{"formula": "CsNa2SbS4", "sg": "I-42m", "xc": "PET-OMat-S (machine-learned potential)", "bulk elastic modulus [GPa]": 19}
{"formula": "MgPd5Te", "sg": "P4/mmm", "xc": "DFT-HSE06", "density of states N(E) averaged over approximately E_F ± 0.2 eV [states/eV per atom]": 0.227}
{"formula": "ruthenium monoboride", "sg": "I41md", "xc": "DFT-r2SCAN", "density of states N(E) averaged over approximately E_F ± 0.2 eV [states/eV per atom]": 0.609, "average band velocity magnitude at E_F [10⁵ m/s]": 3.272, "orientationally averaged unscreened plasma frequency [eV]": 4.695, "free-carrier plasma energy in the ab plane [eV]": 5.120, "ω_p ∥ c [eV]": 3.701, "directionally averaged resistivity–mean free path product [10⁻¹⁶ Ω m²]": 9.892}
{"formula": "gallium(II) selenide", "sg": "Fm-3m", "xc": "rev-vdW-DF2", "density of states N(E) averaged over approximately E_F ± 0.2 eV [states/eV per atom]": 0.430, "average band velocity magnitude at E_F [10⁵ m/s]": 9.548, "structural energy difference relative to the R-3m form [meV atom⁻¹]": 162.3}